| crystal | symmetry | theory | remark | formation energy referenced to the Imm2 phases of Mo3WS8 and Mo3WSe8 [meV/atom] |
|---|---|---|---|---|
| Mo3WSe4S4 | Cm | r²SCAN+D3(BJ)-ATM | doubtful: it includes the strain energy of another functional's geometry | -0.087 |